Simulation summary

At the rev-vdW-DF2 level, Al(CH3O)(CH3) adsorbed on Al-terminated D023-ZrAl3(110) shows a closest Al(ads)–Zr(surf) contact of 2.82 Å, a shortest adsorbate-surface Al-Al bond length of 2.87 Å, a closest O(ads)–Al(surf) contact of 1.88 Å, an intra-adsorbate Al–C bond length of 1.97 Å, an intra-adsorbate Al–O bond length of 1.87 Å and an intra-adsorbate C–O bond length of 1.44 Å.